| Crystal | Case | Functional | Remark | Result |
|---|---|---|---|---|
| migration of Cl atoms along the symmetric Σ7 [-111] tilt grain boundary on the (321) plane in fcc Cu | - | RPBE | the same calculation in r2SCAN missed its lab check | migration energy of the Cl–vacancy pair on Cu sites along [-111] 0.87 eV; migration energy of the Cl–vacancy pair on Cu sites along [1-45] 0.87 eV |
| Cl diffusion along the coincidence interface of Cu(111) with Al-terminated wurtzite AlN(0001) | domain-matched at 13:9 surface unit cells, 13.9° twist, AlN carrying strains of -2.2% and -2.2% | PBEsol | the same calculation in r2SCAN missed its lab check; an idealized interface; may depend on the cell's width | migration energy of the Cl–vacancy pair on Cu sites along [-101] 1.34 eV; migration energy of the Cl–vacancy pair on Cu sites along [1-21] 1.34 eV |